According to r2SCAN molecular dynamics, the recoil ejection of F from the surface of hydrogen-terminated silicon (110) surface (one H per topmost atom) after uptake of 0.8 HF per square nanometer (kick along the outward normal to the F atom, which has 1 F-Si bond to the surface and is outermost, 1.25 nm² cell at 0 K, one trajectory after a recoil of 7.243 eV) has a rise of the F (at 6.53 fs) of 0.54 Å, a rise of the F (at 14.21 fs) of 1.06 Å, a rise of the F (at 23.13 fs) of 1.56 Å, a rise of the F (at 33.63 fs) of 2.04 Å, a rise of the F (at 45.63 fs) of 2.50 Å and a rise of the F (at 60.63 fs) of 3.00 Å. At the r2SCAN+rVV10 + transition-state theory with a kT/h prefactor level, a Si dangling bond with three O back-bonds near the nitrided SiO₂/Si₀.₇₅Ge₀.₂₅(110) interface, with the Si₀.₇₅Ge₀.₂₅ strained to Si (6.1 Å into the amorphous SiO2 from interface 1, total charge 0, reaction: Si• + H2O → Si-OH + H) (remark: one path at one site in one model; the bonds that change differ from those named; only one step of a longer route, starting from an intermediate; the products have a lower arrangement; not checked against measurements) shows a log10 of the zero-point-corrected reverse rate per second (at 125 °C) of 3.7 and a log10 of the zero-point-corrected reverse rate per second (at 400 °C) of 7.7. At the r2SCAN meta-GGA level, Pt_Ga in cubic gallium(III) phosphide (net spin 2 μB at charge +1 and 3 μB at charge 0) (remark: the spin is unsure; such values missed their lab check) shows an emission width at 0 K (electron capture at charge +1) of 0.12 eV. According to r2SCAN meta-GGA, a nearest-neighbor P_In–P_In pair in zinc-blende indium(III) phosphide (#216) (charge 0, C1 symmetry, local vibrational mode: the 9th highest of 15 found about its light atoms, mostly of atoms other than the defect's P and P, in a phonon gap) (remark: its lab check passed, but had no case like this; further local modes may be missing) has a harmonic wavenumber of 265 cm-1. According to ωB97X-D3(BJ), gaseous Ta(OH)2Br3 has a dipole moment of 0.76 D. At the r2SCAN+rVV10 level, an O atom (in C5H4F3O2, which has no bond to the surface; bonded to C; accepting 2 H bonds from N; one of 2 alike) of reacted trifluoroacetylacetone (enol) (split into C5H4F3O2 (with no bond to the surface) and H (on N)) on β-Si₃N₄(0001) surface with 6.0 NH₂ and 6.0 NH groups per nm² (coverage 0.67 per nm²) (remark: other products may be lower) shows a bond length O-C of 1.25 Å, a shortest hydrogen-bond length from H to its acceptor (accepted from N) of 1.65 Å and a height above the adsorbate-free surface's top heavy atom of 2.0 Å. According to B3LYP-D4/C-PCM with no outer waters, [Pd(SO₄)₂(H₂O)₂]²⁻ in aqueous solution (square planar, singlet, ligand bound by 2 sulfuryl O; ligand, in any protonation state: sulfate) has a O-H bond length of the most positive H of 0.973 Å, a zero-point energy of 225.4 kJ/mol and a coordination number of Pd of 4. According to r2SCAN+rVV10//rev-vdW-DF2, the cleavage of adsorbed SiH₃Cl to adsorbed SiH₂Cl plus adsorbed H on Ni/Si-terminated NiSi(111) precovered to 1.9 dmap per nm² (1.54 nm² cell, dmap: 1-dimethylamino-2-propoxide) (remark: the same calculation in rev-vdW-DF2 missed its lab check on clean surfaces' barriers; the layer has a lower arrangement that the search missed) has an activation barrier from the adsorbed reactant of 0.18 eV and an energy of the transition state relative to the gas-phase reactant of -0.67 eV. According to r2SCAN meta-GGA, O on N's site with added H near the interface of pseudomorphic Al0.25Ga0.75N on GaN(0001) (4.2 Å into the GaN from interface 1, the Ga face, (0001), of GaN against Al0.25Ga0.75N) (remark: one site in one model; shallow levels aren't counted; the passivant doesn't stay bonded at the defect) has a stable charge with the Fermi level at the VBM of GaN of 2 e and a stable charge with the Fermi level at the CBM of GaN of 0.00 e. According to r2SCAN meta-GGA, a suspended 1.16 nm diameter [21̄1̄0]-oriented nanowire of Cu-Al compound Cu₂Al₃ (#164) (30 atoms per repeat, as Al18Cu12, 300 K, current along the wire) (remark: not checked against measurements; magnetic here, unlike the bulk, perhaps spuriously; functionals differ widely on its moments; another spin state competes) has a ballistic conductance of 7.30 G₀, a ballistic conductance per cross-sectional area of 0.533 ×10¹⁵ S/m², a ratio to the bulk's ballistic conductance per area of 0.974, a ratio to the bulk's conductivity (at the same constant relaxation time) of 0.627 and a share of the ballistic conductance in the majority spin channel of 56 %. At the HSE06 hybrid DFT level, an As vacancy with added H near the Al₂O₃/In-terminated InAs(001) interface (2.0 Å into the InAs from interface 1, the upper cation-terminated (001) face of InAs against Al2O3) (remark: one site in one model; its depth differs with its charge; this method missed its lab check) shows an isotropic In-115 hyperfine coupling of the atom with the most spin (charge state -1) of 2048.2 MHz. At the r2SCAN+rVV10 level, the polar Pca2₁ phase of Hf₀.₅Zr₀.₅O₂ with 6.25 cat.% Gd and compensating vacancies on 1.56% of O sites ((001) film at +2% biaxial strain, one quasi-random Hf15Zr15Gd2O63 cell, uniform polarization reversal with oxygen crossing the cation planes, through Pbcm) (remark: this method missed its lab check; real films switch at far lower fields) shows an intrinsic coercive field from the path's steepest slope (forward) of 16.1 MV/cm and an intrinsic coercive field from the path's steepest slope (backward) of 15.4 MV/cm. At the LAK on r2SCAN geometries level, an O atom (bonded to 2 In and 1 Ga; to 3 In and 1 Ga without the defect; 3.57 Å from the defect) at interstitial H (charge +1; as a hydroxyl; nearest metals Ga at 2.3 Å, In at 2.5 Å, Zn at 2.5 Å, In at 2.8 Å and In at 3.4 Å) in InGaZnO₄ with an amorphous structure (remark: such values missed their lab check; a learned potential made the glass; includes a lasting rearrangement of the glass) shows a quadrupole coupling C_Q of ¹⁷O of 3.16 MHz. At the DFT (PBEsol) level, the band of the O-H stretch of weakly hydrogen-bonded OH bonded to Si (one mode per cell) at the reacting site after the step O-SiMe3* + GaMe3 → O-GaMe2* + SiMe4 (earlier: SiMe3(NMe2) binds at O-H and loses NMe2 as HNMe2) on SiO₂(101) (α-cristobalite, 4.9 single silanols/nm²) (1.6 nm² cell) (remark: not checked against measurements; the product may have lower forms) shows an infrared intensity (per cell, field normal to the surface) of 9.5 km/mol. According to PBEsol on r2SCAN geometries, In_C in dimolybdenum carbide (#60) (remark: not checked against measurements) has a solution energy (against bulk In and diamond) of 7.86 eV. At the binary-encounter-Bethe (BEB) theory on G0W0 levels//ωB97X-D3(BJ) level, gaseous AlMe(NEtMe) (name: (ethylmethylamido)(methyl)aluminium) (remark: not checked against measurements) shows a total electron-impact ionization cross section at 8 eV of 0.107 Å², a total electron-impact ionization cross section at 10 eV of 0.767 Å², a total electron-impact ionization cross section at 12 eV of 1.58 Å², a total electron-impact ionization cross section at 15 eV of 3.57 Å², a total electron-impact ionization cross section at 20 eV of 7.80 Å² and a total electron-impact ionization cross section at 30 eV of 13.6 Å². At the HSE06 hybrid DFT level, a nearest-neighbor Al_Y–Ge_Y pair in cubic yttria (#206) (charge 0, spin 1/2, on the Y site with 6 O at a mean 2.28 Å and the Y site with 6 O at a mean 2.28 Å, about C1 symmetry, nucleus: O with 1 Ge at 1.86 Å and 3 Y at 2.36 to 2.47 Å, 1.86 Å from the atom with the most spin) (remark: this charge is never the stable one) shows a net p spin on the atom (in its PAW sphere) of 0.048 electrons. According to r2SCAN+rVV10, the reaction N-H* + BCl3 → N-BCl2* + HCl (first ligand exchange) on TiN(111) where the next N layer is entirely NH (0.93 nm² cell) (remark: that state lies past the path's highest saddle) has a zero-point correction to the adsorption energy before reaction of 0.04 eV. According to r2SCAN meta-GGA, an Ga atom dissolved interstitially in amorphous Ir₄₅Ta₅₅ (relaxed from the largest voids, mean over sites) (remark: a learned potential made the glass) has a Bader charge of Ga (at rest) of -0.04 e, a Bader volume of Ga (at rest) of 13.4 Å³, a magnetic moment of Ga (at rest) of 0 μB and a distance from Ga to its nearest atom (at rest) of 2.47 Å. According to r2SCAN meta-GGA, N at a vacancy of Al near Al on Hf's site in HfAl (Cmcm) (remark: another form has nearly the same energy) has a distance from the N defect atom to the nearest Al site of the perfect lattice of 2.05 Å. At the HSE06 on r2SCAN geometries level, an O atom (bonded to 4 Zn; 3.44 Å from the defect) at an O vacancy (charge 0; the missing O was bonded to 4 Zn; nearest metals Zn at 1.6 Å, Zn at 1.9 Å, Zn at 1.9 Å, Zn at 3.0 Å and In at 3.6 Å) in a-InGaZnO (In:Ga:Zn = 1:1:4) (remark: such values missed their lab check; a learned potential made the glass) shows a quadrupole coupling C_Q of ¹⁷O of 2.30 MHz. At the rev-vdW-DF2 level, atomic H adsorbed on Al-terminated Al3Ti(110) precovered with 17.9 Ti per nm² (1.4 nm² cell) (remark: the surface itself rearranges; the program warned about an electronic state) shows a shortest bond from adsorbate H to surface Ti of 1.95 Å. At the PBEsol ΔSCF on r2SCAN geometries level, a nearest-neighbor Li_Ga–Hᵢ pair in wurtzite gallium(III) nitride (charge -1, atom: Ga with 4 N at 1.91 to 1.97 Å and 1 Li at 2.66 Å, 2.7 Å from the defect) (remark: such values missed their lab check, which had only other elements) shows a core-level Ga 2p binding-energy shift (relative to the perfect crystal) of -0.54 eV. At the optB88-vdW//rev-vdW-DF2 level, the bond-breaking step HCOOH* → HCO* + OH* on Rh(111) with a pre-adsorbed (EtCp) layer of 1.9 nm⁻² (1.57 nm² cell) (remark: the same calculation in rev-vdW-DF2 missed its lab check on clean surfaces' barriers; any barrier to entering the layer is left out) shows an energy of the transition state relative to the gas-phase reactant of -0.35 eV. According to r2SCAN+rVV10 on rescaled r2SCAN geometries, Cᵢ in rhenium (#194) (under 1 bar each of CH4 and H2, if no compound forms) (remark: the same calculation in r2SCAN missed its lab check on heats of solution) has a log10 of the solubility in C atoms per host atom (100 °C) of -8.3 and a log10 of the solubility in C atoms per host atom (400 °C) of -2.4. According to RPBE on rescaled rev-vdW-DF2 geometries, O at a subsurface interstitial site of Al-terminated RuAl(100) (the most weakly bound atom of an adsorbed layer of 5.6 O atoms/nm² (4 per cell), with the others left on the surface, most stable site 2.15 to 4.3 Å deep) (remark: the same calculation in rev-vdW-DF2 missed its lab check on pure metals) has an energy relative to O on the surface of 2.74 eV. According to r2SCAN meta-GGA, Zn_Hf near the a-HfO₂/a-InGa₃Zn₂O₈ interface (1.3 Å into the amorphous HfO2 from interface 2, at a site bonded to 6 O) (remark: one site in one model; not converged with the cell's size; the same calculation in HSE06 missed its lab check) has an effective correlation energy U (charge -1) of 0.14 eV. At the r2SCAN meta-GGA level, an O atom (bonded to 3 In and 1 Zn; 3.00 Å from the defect) at an O vacancy holding one H (charge -1; as H on metal; the missing O was bonded to 2 In, 1 Ga and 1 Zn; nearest metals Ga at 1.6 Å, In at 2.1 Å, In at 2.2 Å, Zn at 2.9 Å and Zn at 3.0 Å) in a-InGaZnO (In:Ga:Zn = 3:2:1) (remark: not checked against measurements; a learned potential made the glass; it may ionize in a larger cell; metals trap two of the electrons, and in HSE06 such forms are almost never as stable as charge +1; without the cell's charged background, about 0.2 eV higher per unit of positive charge; with the core hole its sign may differ) shows an initial-state O 1s binding-energy shift (relative to its element's mean in the defect-free film) of -0.15 eV and an initial-state O 1s binding-energy shift (relative to the same atom without the defect) of -0.25 eV. At the optB88-vdW//rev-vdW-DF2 level, Co(acac)2 adsorbed on Si-terminated CoSi2(111) precovered with 4.0 CH3 per nm² (1.49 nm² cell, acac: acetylacetonate) (remark: the same calculation in rev-vdW-DF2 missed its lab check on clean surfaces; the surface itself rearranges; it binds differently on the clean surface) shows a change in adsorption energy from the clean surface (positive if weaker) of 0.47 eV. According to r2SCAN+rVV10, the reaction Ti-O + H2S → Ti-SH + H-O of one molecule with one Ti-O bond in amorphous-phase TiO₂ (at one 2.17 Å bond picked as typical, with the attacked Ti bonded to 6 O, and the leaving O to 3 Ti at angles of 102° and 112° to the bond, at the transition state) (remark: a learned potential made the glass; other bonds change too; the attacked bond doesn't fully break) has a Bader charge of the attacked Ti of 2.24 e, a Bader charge of the leaving O of -1.20 e, a Bader charge of the molecule's S of -0.33 e and a Bader charge of the transferred H of 0.36 e. At the binary-encounter-Bethe (BEB) theory on G0W0 levels//ωB97X-D3(BJ) level, gaseous SeO2(OH)2 (name: dihydroxodioxoselenium) (remark: not checked against measurements) shows an electron-impact ionization rate coefficient (Maxwellian electrons, kT = 2 eV) of 7.3e-17 m³/s, an electron-impact ionization rate coefficient (Maxwellian electrons, kT = 3 eV) of 8.9e-16 m³/s, an electron-impact ionization rate coefficient (Maxwellian electrons, kT = 5 eV) of 7.8e-15 m³/s and an electron-impact ionization rate coefficient (Maxwellian electrons, kT = 10 eV) of 5.1e-14 m³/s. According to harmonic transition-state theory on RPBE//rev-vdW-DF2, the reaction SiCl3OC(CH3)(CHC(CH3)(O))* → SiCl2OC(CH3)(CHC(CH3)(O))* + Cl* on Sc/Si-terminated ScSi(010) (axes c < a < b) (remark: a lower, chelated state may have been missed; it probably has a faster way to split) has a log10 of the forward rate constant in s⁻¹ (200 °C) of 12.1, a log10 of the forward rate constant in s⁻¹ (300 °C) of 12.3 and a log10 of the forward rate constant in s⁻¹ (400 °C) of 12.4.